Calculated properties

amorphous In-Ga oxide (In:Ga = 1:2), O atom (bonded to 3 In and 1 Ga; 3.69 Å from the defect) at interstitial H (charge +1; as a hydroxyl; nearest metals Ga at 2.3 Å, In at 2.4 Å, In at 2.6 Å, Ga at 2.7 Å and In at 2.9 Å) / r2SCAN (remark: not checked against measurements; a learned potential made the glass; without the cell's charged background, about 0.2 eV higher per unit of positive charge; with the core hole its sign may differ) / initial-state O 1s binding-energy shift (relative to its element's mean in the defect-free film): 0.36 eV / initial-state O 1s binding-energy shift (relative to the same atom without the defect): -0.07 eV